Calculated properties

r2SCAN predicts that Ba on Pb's site in Pb2ZrTiO6 in R3m (on the 3a site with 9 O neighbours at a mean 2.77 Å) (remark: this charge state isn't settled) has a nearest-neighbour Ba–O distance, charge state +1 of 2.78 angstrom and a displacement of Ba from the lattice site in charge state +1 of 0.30 angstrom.